Formula & Symmetry & Functional & Remark & Mixing energy relative to BaTa2O6 and SrTa2O6 in the Pbam structure [meV atom⁻¹] \\
\hline
monoclinic Ta4SrBaO12 & P2/m, monoclinic & HISS & doubtful: the cell and its end members may not have kept one structure & 4.174 \\